## MgCd4S3Te2 in R3m, +3% uniaxial strain parallel to [0001]
DFT (r2SCAN) results
total energy per atom referenced to zero strain: 4.799 meV atom⁻¹
uniaxial stress (tension positive): 1.901 GPa